DFT results

Calculations on the reaction [C5H7O2]* + HfCl4 → Cl* + [C5H7O2]HfCl3 at a full inhibitor layer of acetylacetone (enol) (bound by Hacac + NH2* → C5H7O2* + NH3; 3.4 per nm²) on a-Si₃N₄ with 4.3 NH₂/nm² and 4.3 NH/nm² (simulation cell cross-section 1.16 nm²) with r2SCAN+rVV10 (remark: one patch of a glass that a learned potential made; the slab has a lower form) yield a TS bond length of the reacting Hf–O pair of 2.28 Å, a TS bond length of the reacting Cl–Si pair of 2.40 Å, a TS bond length of the reacting Hf–Cl pair of 2.57 Å and a TS bond length of the reacting O–Si pair of 2.25 Å.

With HSE06-D3(BJ)//r2SCAN+rVV10, we obtain for the reaction ZnI* + F* → Zn vacancy + ZnFI(g) at a top Zn atom (originally bonded to 4 F and 1 O) on fluorinated wurtzite ZnO (101̄0) surface with an F coverage of 11.9 nm⁻² (1.34 nm^2 surface supercell) (remark: not checked against measurements; the surface is metastable, as it has a lower form) an energy to desorb the etch product of 2.67 eV.

With r2SCAN+rVV10, we obtain for Zn and Hf co-doped wurtzite AlN (16.7% and 16.7% of cation sites, respectively) ((0001) film, 0% epitaxial strain, one Al₃₂Zn₈Hf₈N₄₈ SQS supercell) a volumetric mass density of 5.337 g cm⁻³, an effective polar phonon frequency normal to the c axis of 592 cm-1 and an effective polar phonon frequency along the c axis of 480 cm-1.

With HSE06 on r2SCAN+rVV10 geometries, we obtain for a 5-layer stack of WS2 in AbA BcB CbC BcB AbA stacking (stacking written from the bottom layer up, anion sites capitalized) (remark: not checked against measurements) a valence-band maximum (VBM) at Γ vs. vacuum above the slab of -5.490 eV, a share of the VBM partial charge density in layer 1 from the bottom of 5 %, a share of the VBM partial charge density in layer 2 from the bottom of 26 %, a share of the VBM partial charge density in layer 3 from the bottom of 38 %, a share of the VBM partial charge density in layer 4 from the bottom of 26 % and a share of the VBM partial charge density in layer 5 from the bottom of 5 %.

With r²SCAN, we obtain for Zr₅Sn₃N (P6₃/mcm) (r2SCAN-relaxed structure) an average Fermi velocity of 3.27 ×10⁵ m/s.

Calculations on an O atom (bonded to 2 Ga and 1 Zn at 1.83 to 2.01 Å) in amorphous Ga-Zn oxide (Ga:Zn = 1:1) (defect-free, quenched sample 2) with LAK on r2SCAN geometries (remark: such values missed their lab check; a learned potential made the glass) yield a NQCC C_Q for ¹⁷O of 5.71 MHz.

Calculations on a Ga atom (bonded to 4 O; 2.85 Å from the defect) at an O vacancy holding one H (charge -1; as H on metal; the missing O was bonded to 1 In and 2 Ga; nearest metals Zn at 1.7 Å, In at 1.8 Å, In at 2.3 Å, In at 2.4 Å and Ga at 3.5 Å) in amorphous In-Ga-Zn oxide (In:Ga:Zn = 4:1:1) with LAK on r2SCAN geometries (remark: such values missed their lab check; a learned potential made the glass; metals trap two of the electrons, and in HSE06 such forms are almost never as stable as charge +1) yield a ⁷¹Ga QCC (C_Q) of 18.8 MHz.

Calculations on a surface Zn atom (bonded to 2 O, and to C of the adsorbate; 1.4 Å below the adsorbate-free surface's top heavy atom) beside the adsorbed product of the step AlMe2* → AlMe* + Me* (earlier: AlMe3 monomer dissociates at its bond to Me) on InGaZnO₄ (amorphous, bare surface) (adsorbed at a surface density of 0.86 × 10¹⁴ per cm²) with r2SCAN+rVV10 (remark: one small patch, and a learned potential made the glass; the product may have lower forms) yield a length of the shortest zinc–oxygen bond of 1.87 Å, a largest bonded Zn–O distance of 1.94 Å and a distance from surface Zn to the bonded C atom of the adsorbate of 2.04 Å.

With r2SCAN+rVV10, we obtain for HfO₂ with the monoclinic P21/c structure, In acceptors on 18.8% of the cation sublattice, O-site vacancies (4.69%) providing charge compensation (zero pressure, one Hf₂₆In₆O₆₁ SQS) (remark: not checked against measurements) a pseudocubic lattice parameter, shortest axis of 5.142 Å, an intermediate pseudocubic lattice constant of 5.163 Å and a long-axis lattice parameter of the pseudocubic cell of 5.292 Å.

Calculations on a Cl atom (bonded to Si, and to Ru of the surface) of intact adsorbed SiMe2Cl2 on Ru(0001)-(2×2) with 0.25 ML of O in hcp sites (adsorbed at a surface density of 0.99 × 10¹⁴ per cm²) with r2SCAN+rVV10 (remark: at best metastable, as a reacted form is lower) yield a r(Cl-Si) of 2.13 Å, a d(Cl–Ru_surf) of 2.56 Å and a vertical distance above the highest heavy atom of the adsorbate-free surface of 1.4 Å.

With vdW-DF2, we obtain for EtI adsorbed on bare RuO2(110) (molecular adsorbate, areal density 0.85 nm⁻²) a shortest I_ads–Ru_surf bond distance of 2.93 Å.

Calculations on polar orthorhombic Hf₀.₅Zr₀.₅O₂ (space group 29) with a cation-site Ti fraction of 6.25% (lattice-matched to the polar phase's (111) plane under -2% biaxial strain, own minimum-energy orientation, cation disorder from a single Hf₁₅Zr₁₅Ti₂O₆₄ SQS) with HSE06 on r2SCAN+rVV10 geometries (remark: not checked against measurements) yield a theoretical energy band gap (counting any defect levels) of 4.75 eV.

Calculations on an ordered monolayer of the phosphonic acid C8H19O3P (R-PO(OH)2 → RPO3H* + ½ H2, R = octyl) on Co(0001) (clean surface) (surface density 3.81 molecules per nm², 1 in each cell) with BEEF-vdW on rev-vdW-DF2 geometries (remark: not checked against measurements) yield an average reaction energy per adsorbate (uncoated surface and gas as reference, negative = favourable) of -1.49 eV and a bare-substrate work function of 5.14 eV.

With ωB97X-D3(BJ), we obtain for gaseous Fe(CO)4(PH3) (name: tetracarbonyl(phosphine)iron) a Hirshfeld atomic charge of Fe of -0.12 e, a Hirshfeld q_min(CO ligand) of -0.05 e, a highest Hirshfeld charge on any carbonyl ligand of 0.02 e and a phosphine ligand charge (Hirshfeld) of 0.26 e.

Calculations on the reaction Si-O + H2O → Si-OH + H-O of one molecule with one Si-O bond in a-SiOCN containing 11 at.% H (Si₄₀O₄₀N₁₈C₁₀H₁₄ cell) (one typical bond, r = 1.62 Å, θ(Si–O–Si) = 120°, nearest neighbors of attacked Si: 3 O and 1 N, of leaving O: 2 Si) with PBE0-D3(BJ) on r2SCAN+rVV10 geometries (remark: barely checked against measurements; the glass is a bond-switching model; probably about 0.2 eV too low, to judge by coupled cluster on molecules; the attacked bond doesn't fully break) yield an energy of the activated complex relative to the free gas and the bare glass of 1.68 eV and a barrier to reaction from the molecule's energetically most favourable state beside the bond of 2.27 eV.

With CCSD(T)//ωB97X-D3(BJ), we obtain for the removal of one bromine atom from an isolated SiBr₂ molecule to leave SiBr (remark: not checked against measurements) a BDE(0 K) of 3.62 eV.

With r²SCAN, we obtain for the As interstitial in alpha-quartz silicon(IV) oxide (P3₂21) (in the most stable geometry along its diffusion pathway) (remark: a rival form or path lies close; depends on the cell's size; not checked against measurements) a relaxation volume for q = -1, EF at the VBM of 41.0 Å3 and a V_rel (q = -1, EF = CBM) of 26.1 Å3.

With binary-encounter-Bethe (BEB) theory on Hartree-Fock orbitals with an ωB97M-V threshold, we obtain for gaseous Ge(NMe2)2 (name: bis(dimethylamido)germanium) (remark: not checked against measurements) a total electron-impact ionization cross section at 50 eV of 18.2 Å², a total electron-impact ionization cross section at 70 eV of 19.1 Å², a total electron-impact ionization cross section at 100 eV of 18.5 Å², a total electron-impact ionization cross section at 200 eV of 14.5 Å², a total electron-impact ionization cross section at 500 eV of 8.45 Å² and a total electron-impact ionization cross section at 1000 eV of 5.10 Å².

Calculations on CsCl-type LaIn (Pm3̄m) (r2SCAN-relaxed structure) with r2SCAN + spin-orbit coupling (remark: the lattice has imaginary phonons at 295 K in one or more functionals) yield a ballistic conductance per unit area across the (001) plane of 0.226 ×10¹⁵ S/m², a ballistic conductance per unit area across the (110) plane of 0.231 ×10¹⁵ S/m² and a ballistic conductance per unit area across the (111) plane of 0.226 ×10¹⁵ S/m².

Calculations on MoO₂I₂* + Si* -> MoO₂I* + SiI* on Mo (321) with RPBE//rev-vdW-DF2 (remark: this method puts whole depositions too far uphill) yield a ΔE of reaction with adsorbates at infinite separation of 1.68 eV.

Calculations on the initial uptake of tricarbonyl(2,3-dimethylbutadiene)ruthenium after the inhibitor aniline (100 Pa; a layer with a one-molecule gap in each cell wherever it stays) on bare Ru(0001) versus methylated amorphous SiO₂ (SiOCH model) with 2.8 Si-CH₃ per nm² and 1.4 OH per nm² (precursor pressure at the surface 10 Pa) with transition-state theory on rev-vdW-DF2//r2SCAN+rVV10 (no better than guessing on published processes) (remark: this method missed its lab check on sticking probabilities; first steps on ideal surfaces, not a film's selectivity; one patch of a glass that a learned potential made; the limits are for a further step that takes 1 s or no time; the slab may have a lower form; this approach missed its lab check on selectivity; uptake on Ru(0001) may be too high; uptake on SiOCH is rough) yield a lower limit of log10 of the uptake-rate ratio Ru(0001)/SiOCH at 250 °C of 12.6, a lower limit of log10 of the uptake-rate ratio Ru(0001)/SiOCH at 350 °C of 11.6, an upper limit of log10(R_Ru(0001)/R_SiOCH) for uptake at 250 °C of 15.0 and an upper limit of log10(R_Ru(0001)/R_SiOCH) for uptake at 350 °C of 14.0.

With r²SCAN, we obtain for ZrNiGa (P6̄2m) (remark: the lattice has imaginary phonons at 295 K in one or more functionals) a cell parameter a of 6.8455 Å and a c-axis length of 3.4473 Å.

Calculations on a surface Ti atom (bonded to 5 N, and to Cl of the adsorbate; 0.1 Å below the adsorbate-free surface's top heavy atom) beside intact adsorbed SiMe3Cl on pristine TiN(100) (adsorbed at a surface density of 0.86 × 10¹⁴ per cm²) with r2SCAN ΔSCF on r2SCAN+rVV10 geometries (remark: its lab check passed, but had no case like this; at best metastable, as a reacted form is lower) yield a Ti 2p3/2 chemical shift referenced to the substrate's own Ti 2p3/2 line of 0.09 eV, a Ti 2p3/2 CLS in the initial-state approximation, relative to the substrate peak of 0.18 eV and a final-state contribution to the Ti 2p3/2 core-level shift relative to the substrate peak of -0.09 eV.

Calculations on the ligand transfer O* + SO2Cl2 → O-SO2Cl* + Cl*, which hands Cl to a top Sn atom (originally bonded to 5 O) on SnO₂ (rutile, P4₂/mnm, clean (110) surface) (1.29 nm^2 surface supercell) with RPBE//r2SCAN+rVV10 (remark: not checked against measurements; a higher saddle may lie on the way; sensitive to the slab's thickness; the barrier may be largely the molecule's release from another site) yield an energy barrier from the adsorbed state of 0.96 eV, a transition-state energy relative to the separated reactants of 1.06 eV, a reverse activation barrier, Ea,rev of 1.99 eV and an Ea,overall (largest rise from any state to a later one) of 1.06 eV.